Calculated properties

rev-vdW-DF2//r2SCAN+rVV10 predicts that the etch step CCl4(g) → CCl3 (on 1 Si) + Cl (on 1 Si) (CCl4 breaking its C-Cl bond) on bare Si(111), with adatoms and rest atoms (2×2) (1.54 nm² cell) (remark: not checked against measurements) has an adsorption energy of the reactant in the initial state, negative when bound of -0.60 eV and a reaction energy from the separated reactants to the product of -3.40 eV.

DD-r2SCAN predicts that La on Hf's site next to interstitial Li in monoclinic HfO2 (P21/c) (in its lowest form at each charge) (remark: the supercell may bias an open shell's anisotropy; not checked against measurements) has a minimum principal component of the elastic dipole tensor, charge state +2, Fermi level at the valence band maximum (positive for expansion) of 12.1 eV, a middle of the three eigenvalues of the elastic dipole P, charge state q = +2, Fermi level pinned at the VBM, P > 0 for expansion of 19.4 eV and a maximum eigenvalue of the elastic dipole tensor Pij for q = +2 and EF = E_VBM (positive = expansive) of 31.5 eV.

HSE06 gives a Zn substitutional on In adjacent to an interstitial F atom in bixbyite In2O3 (#206) (charge -1, spin 1/2, on the In site with 6 O at a mean 2.18 Å, about C1 symmetry, nucleus: F with 2 In at 2.13 to 2.15 Å and 1 O at 2.34 Å, part of the defect, 2.34 Å from the atom with the most spin) (remark: in a test radical the isotropic part was over 25% off the all-electron value) an isotropic ¹⁹F hyperfine coupling constant of 114 MHz and a ¹⁹F axial hyperfine parameter (A∥ − a_iso)/2 of 103 MHz.

r2SCAN predicts that Ir segregated at the Σ9 (221)[1-10] symmetric tilt grain boundary in bcc Mo (lowest-energy site, one solute atom per 0.89 nm²) has a distance between the iridium solute and its closest molybdenum neighbor of 2.45 Å, a Bader charge of solute Ir of -1.45 e and an Ir solute Voronoi volume of 14.8 Å^3.

r2SCAN with a full core hole predicts that an O atom (neighbours Zn at 1.93 Å (which has 4 O), Zn at 1.98 Å (4 O), Zn at 2.03 Å (4 O), In at 2.25 Å (5 O)) in amorphous indium zinc oxide with an atomic In:Zn ratio of 1:3 (defect-free, melt-quenched sample 7, broadened by 1 eV, energy scale aligned to the experimental peak of ZnO) (remark: not checked against measurements; a learned potential made the glass) has a σ_peak (O K-edge absorption, 1st of 4 peaks) of 1.06 Mb, a cross section at the 2nd of 4 maxima in the O K-edge NEXAFS of 0.90 Mb, an O K-edge NEXAFS cross section at the 3rd of 4 maxima of 0.41 Mb and a σ_abs at the 4th of 4 O K-edge maxima of 0.35 Mb.

HSE06 ΔSCF on r2SCAN geometries gives a Cl substitutional on C adjacent to Si on the C site in 4H-SiC (#186) (4H polytype, charge +3, on the C site with 4 Si at 1.89 Å, atom: Cl with 4 Si at 2.24 to 2.38 Å, part of the defect) (remark: such values missed their lab check, which had only other elements) a Cl 2p core-level shift with respect to Cl_C in the +3 charge state of -0.12 eV.

DD-PBE0 on HSE06 geometries predicts that a Bi substitutional adjacent to a vacancy in diamond-cubic Ge (at the measured lattice, charge -2, spin 1/2, about Cs symmetry, nucleus: Ge with 3 Ge at 2.47 to 2.52 Å, with the most spin, mean of 2 alike) (remark: probably depends on the cell's size; sensitive to the k-mesh; the isotropic part lacks core polarization) has a ⁷³Ge isotropic HF parameter a of -108 MHz and an anisotropic ⁷³Ge hyperfine coupling constant b (A∥ = a + 2b) of -5.49 MHz.

HSE06 predicts that an Ag substitutional on Si in α-quartz SiO2 (#154) has a dNN(Ag–O) at q = +3 of 1.90 Å and an Ag dopant offset from the lattice site at q = +3 of 1.91 Å.

binary-encounter-Bethe (BEB) theory on G0W0 levels//ωB97X-D3(BJ) predicts that gaseous Ru(EtCp)(CO)2 (name: dicarbonyl(ethylcyclopentadienyl)ruthenium) (remark: not checked against measurements) has a total electron impact ionisation cross-section at 50 eV of 28.0 Å², a total electron impact ionisation cross-section at 70 eV of 29.8 Å², a total electron impact ionisation cross-section at 100 eV of 29.3 Å², a total electron impact ionisation cross-section at 200 eV of 23.7 Å², a total electron impact ionisation cross-section at 500 eV of 14.1 Å² and a total electron impact ionisation cross-section at 1000 eV of 8.62 Å².

RPBE//rev-vdW-DF2 predicts that the reaction Ti(CH3)2Cp2* → Ti(CH2)(CH3)Cp2* + H* on Si-terminated C54-TiSi2(111) precovered with 13.2 H per nm² (1.82 nm² cell) (remark: the layer has a lower arrangement that the search missed; the barrier may be too high, as the path starts above the reactants' lowest state; the surface itself rearranges; counts from the reactant's rearranged layer; the top may be too high, as its layer is in a higher form than the reactant's; the search may have missed a lower arrangement of the layer; may include a further rebuilding of the surface; only an estimate, as no saddle converged) has a TS energy vs. gas-phase reactant of 2.64 eV and a coverage-induced shift of the transition-state energy from its clean-surface value, both relative to the gas phase of 1.45 eV.

RPBE on r2SCAN geometries gives Ir migration by the vacancy mechanism in NbSi2 (P6222) (on Si's site, paired with a vacancy of Si) (remark: not checked against measurements; activation energies built on it missed their lab check) an energy barrier for migration parallel to [001] of 1.03 eV, an upper-bound activation energy for migration in three dimensions of 1.25 eV and a highest saddle-point energy for solute jumps, relative to the most stable solute–vacancy pair of 1.03 eV.

LDA predicts that wurtzite-type AlN containing 2.08 at.% substitutional arsenic on an anion basis (relaxed lattice, Al48N47As simulation cell) (remark: the same calculation in r2SCAN+rVV10 missed its lab check) has an ordinary component of the high-frequency dielectric tensor, E ⊥ c of 4.59 and a high-frequency relative permittivity ε∞ along c of 4.84.

harmonic transition-state theory on optB88-vdW//rev-vdW-DF2 gives the reaction Ru(PhEt)(chd)* → Ru(chd)* + PhEt* on Ru(10-15) precovered with 5.9 O per nm² (1.69 nm² cell, PhEt: ethylbenzene, chd: 1,3-cyclohexadiene) (remark: the same calculation in rev-vdW-DF2 missed its lab check on clean surfaces' barriers; the layer rearranges into a higher form than its reference, and a lower one may exist; the search may have missed a lower arrangement of the layer; may be too fast, as any rise to the separated fragments isn't counted) a log10 of the reactive sticking probability at 300 °C, assuming no blocking by the layer of 0.0.

optB88-vdW on rev-vdW-DF2 geometries predicts that an ordered monolayer of the carboxylic acid C12H24O3 (R-COOH → RCOO* + H*, R = 11-hydroxyundecyl, H* on a surface anion) on uncoated rutile-phase TiO2(110) (areal density 3.49 nm⁻², 2-molecule supercell) (remark: not checked against measurements; sensitive to the slab's thickness) has a ΔE_rxn per molecule (vs uncoated surface + gas, negative if favourable) of -3.05 eV.

TASK on r2SCAN geometries predicts that GaAlAs2:C (P-4m2, [C] = 3.4×10²⁰ cm⁻³, 1.56% of As sites) (ordered alloy, neutral dopants in a periodic supercell, undoped r2SCAN lattice parameters, without SOC) (remark: the same calculation in HSE06 missed its lab check) has a rigid-band optical mass of the undoped host at the same hole density of 0.464 m₀ and a rigid-band unscreened plasma energy of the pristine host at equal hole density of 1.01 eV.

LDA on r2SCAN+rVV10 geometries predicts that a free-standing ZrO2 slab (parent phase: polar orthorhombic Pca21, orientation: (011), cation layers: 8) (polarization along c, 1 Cl⁻ adsorbed on the positive surface and 1 H⁺ on the negative surface per 38 Å² cell) (remark: not checked against measurements; the bare film is only metastable) has an E_ads per charge pair put on the faces of the bare film by taking up HCl (negative if favourable) of -3.119 eV.

r2SCAN predicts that chlorine trapped by the molybdenum vacancy in MoSi2 (#139) (nearest neighbors of Cl: 5 Si) has a Bader charge on Cl of -1.03 e and a volume of the Cl atom's Bader basin of 16.0 Å^3.

harmonic transition-state theory on rev-vdW-DF2 gives the reaction CoCp2* → Co(cyclo[CCHCHCHCH])(Cp)* + H* on Co/Si-terminated CoSi(100) precovered with 2.6 N(CH3)2 per nm² (A = 1.56 nm²) (remark: this method missed its lab check on clean surfaces' barriers; any barrier to entering the layer is left out; may be too fast, as any rise to the separated fragments isn't counted) a log10 of the reactive sticking probability at 300 °C, assuming no blocking by the layer of -0.1.

r2SCAN with a full core hole predicts that an O atom (neighbours Ga at 1.88 Å (which has 5 O), In at 2.01 Å (4 O), In at 2.09 Å (6 O)) in amorphous indium gallium oxide with an atomic In:Ga ratio of 1:5 (defect-free, melt-quenched sample 7, broadened by 1 eV, energy scale aligned to the experimental peak of ZnO) (remark: such values missed their lab check; a learned potential made the glass) has an O K-edge NEXAFS peak position (5th of 5) of 546.4 eV.

rev-vdW-DF2 predicts that a single Zn-for-Ta substitution 0.6 Å deep in the N-terminated ε-TaN(10-11) slab has a signed vertical distance of Zn above the clean slab's top atoms of -0.57 Å, an off-center displacement of Zn of 0.29 Å, a Zn–N nearest-neighbour distance of 1.98 Å, a Zn–Ta nearest-neighbour distance of 2.83 Å, a Zn Bader charge of 0.75 e and a maximum host-atom displacement of 0.15 Å.

r2SCAN+rVV10 predicts that a single Al adatom on the Al_0.75Ni_0.25 surface alloy on Al(111) (alloyed in the top layer only) (remark: a lower site may have been missed; the clean slab's structure differs between functionals; the added element's arrangement is assumed) has a shortest distance to an Al atom at the transition state of the lowest-barrier hop of 2.61 Å, an adatom z coordinate at the saddle point of the easiest hop, with the clean surface's topmost atom at z = 0 of 2.11 Å and an adatom local spin magnetic moment, magnitude, by Hirshfeld analysis at the saddle of the minimum-barrier hop of 0.00 μ_B.

LAK on r2SCAN geometries gives an O atom (bonded to 2 In and 1 Ga at 1.83 to 2.19 Å) in amorphous In-Ga-Zn oxide (In:Ga:Zn = 2:3:1) (defect-free, quenched sample 3) (remark: such values missed their lab check; a learned potential made the glass) an oxygen-17 quadrupolar coupling C_Q of -2.06 MHz.

LAK on r2SCAN geometries gives an O atom (bonded to 3 In at 2.08 to 2.18 Å) in amorphous indium gallium oxide with an atomic In:Ga ratio of 2:1 (pristine structure from quench run 7) (remark: such values missed their lab check; a learned potential made the glass) an oxygen-17 quadrupolar coupling C_Q of 2.34 MHz.

r2SCAN gives a Zn atom (bonded to 4 O; 2.99 Å from the defect) at an O vacancy (charge 0; the missing O was bonded to 2 In and 2 Zn; nearest metals Zn at 1.7 Å, In at 1.8 Å, In at 2.1 Å, Zn at 2.3 Å and Zn at 3.0 Å) in amorphous indium zinc oxide with an atomic In:Zn ratio of 1:1 (remark: such values missed their lab check; a learned potential made the glass) a ⁶⁷Zn quadrupole coupling constant (C_Q) of 26.9 MHz and an electric field gradient asymmetry parameter of 0.51.